DFT results

Sc2TeS (R3m), +2% biaxial strain in the (11-20) plane
functional: r²SCAN
theoretical electronic band gap: 0.0 eV

Ti2Se (P63/mmc), -1.2% biaxial strain in the (0001) plane
functional: HSE
density of states N(E) averaged over approximately E_F ± 0.2 eV: 0.407 states/eV per atom
strain energy: 3.211 meV per atom
average in-plane stress (tensile positive): -2.668 GPa

AuCuBa2 (R3m)
functional: GGA-PBEsol
density of states N(E) averaged over approximately E_F ± 0.2 eV: 0.675 states/eV per atom
Fermi-surface average of v_F: 3.594 10⁵ m/s
Voigt–Reuss–Hill shear modulus: 8.22 GPa
E_VRH: 21.62 GPa
C11: 47.49 GPa
C12: 21.89 GPa

Cu5InSb (P4/mmm)
functional: r2SCAN+rVV10
density of states N(E) averaged over approximately E_F ± 0.2 eV: 0.309 states/eV per atom

In2BiSbS2 (Cm), -1% uniaxial strain along [010]
functional: vdW-DF3-opt1
V/N: 29 Å^3/atom

MnSi4 (Im-3m)
functional: OFR2
density of states N(E) averaged over approximately E_F ± 0.2 eV: 0.545 states/eV per atom
spin polarization P close to the Fermi level: -21.68 %
largest local spin magnetic moment μ_spin: 1.310 μ_B

Al7PAs5Sb (R3m)
functional: r2SCAN-L
theoretical electronic band gap: 0.7 eV

MoW2GeC4 (P3m1), +0.5% biaxial strain in the (11-20) plane
functional: r2SCAN+rVV10
V/N: 13 Å^3/atom

In4P2AsSb (P3m1)
functional: GGA-PBEsol
V/N: 28 Å^3/atom

InHBrI (R3m), on the lattice of YHBrI
functional: rVV10
remark: without LO-TO splitting
highest-frequency Γ mode without LO–TO splitting: 781 1/cm

Zn3Hg2Pb2Te7 (R3m)
functional: SOGGA
formation energy from the elements: -0.2 eV atom⁻¹

Zr2CSb (P63/mmc)
functional: SCAN
density of states N(E) averaged over approximately E_F ± 0.2 eV: 0.483 states/eV per atom